## monoclinic zirconia, C–C defect pair (C_O–C_O), charge +1, spin 1/2, on the O site with 3 Zr at a mean 2.09 Å and the O site with 3 Zr at a mean 2.09 Å, about C1 symmetry, nucleus: Zr with 5 O at 2.09 to 2.20 Å and 2 C at 2.24 to 2.33 Å, 2.33 Å from the atom with the most spin
HSE results
remark: not checked against measurements
quadrupole interaction constant eQV_zz/h for zirconium-91: 32.6 MHz
quadrupole asymmetry parameter: 0.41

## ordered Hf0.5Zr0.5O2 (Pc), Ta–Sr defect pair (Ta_Hf–Sr_Hf), polar orthorhombic phase, Hf and Zr in alternate (001) planes, charge 0, spin 1/2, about C1 symmetry, nucleus: Zr with 7 O at 2.03 to 2.29 Å, 4.01 Å from the atom with the most spin
PBEsol on HSE06 geometries results
remark: this charge is never the stable one
quadrupole interaction constant eQV_zz/h for zirconium-91: 22.9 MHz
local spin population from Voronoi analysis: 0.010 electrons